First-principles data

At the r²SCAN level, Li2MnSiO4 (Pmn21) shows a maximum local magnetic moment of 4.02 μ_B, a volume magnetization μ0M of 0.00 T and a FM stabilisation energy against the most favourable competing order of -9 meV per magnetic atom.
Measurements on YCo5 (CaCu5 type, P6/mmm) find an ordered moment of 1.72 μB (for Co, 3g site, neutron diffraction) and a saturation magnetisation of 1.06 T (298 K, spontaneous polarisation Js). According to r²SCAN, YCo5 (Imma) has a maximum local magnetic moment of 1.86 μ_B, a volume magnetization μ0M of 1.11 T, a magnitude of the spin polarisation P at the Fermi energy of 61 % and a FM stabilisation energy against the most favourable competing order of 84 meV per magnetic atom.
According to r²SCAN, La5Mn4Si4H6 (I4/mmm) has a maximum local magnetic moment of 3.63 μ_B, a volume magnetization μ0M of 0.00 T, a magnitude of the spin polarisation P at the Fermi energy of 0.0 % and a FM stabilisation energy against the most favourable competing order of -262 meV per magnetic atom.
According to r²SCAN+U, Cr2GeO5 (C2/c, No. 15) has a maximum local magnetic moment of 2.33 μ_B, a volume magnetization μ0M of 0.00 T and a FM stabilisation energy against the most favourable competing order of -44 meV per magnetic atom.
According to r²SCAN+U, Mn2VO6 (P-421m) has a maximum local magnetic moment of 2.67 μ_B, a volume magnetization μ0M of 0.00 T and a FM stabilisation energy against the most favourable competing order of -6 meV per magnetic atom.
Measurements on Rb2FeF5 (Pnma) find an ordered moment of 3.4 μB (for Fe, extrapolated to low temperature, non-collinear, neutron diffraction). At the r²SCAN+U level, Rb2FeF5 (Pnma, No. 62) shows a maximum local magnetic moment of 4.03 μ_B, a volume magnetization μ0M of 0.00 T and a FM stabilisation energy against the most favourable competing order of -33 meV per magnetic atom.
At the r²SCAN level, C11b FeAl2 shows a maximum local magnetic moment of 0.91 μ_B, a volume magnetization μ0M of 0.00 T, a magnitude of the spin polarisation P at the Fermi energy of 0.0 % and a FM stabilisation energy against the most favourable competing order of -17 meV per magnetic atom.
According to r²SCAN, GdInBi (Cmcm) has a maximum local magnetic moment of 7.08 μ_B, a volume magnetization μ0M of 0.00 T, a magnitude of the spin polarisation P at the Fermi energy of 0.0 % and a FM stabilisation energy against the most favourable competing order of -5 meV per magnetic atom.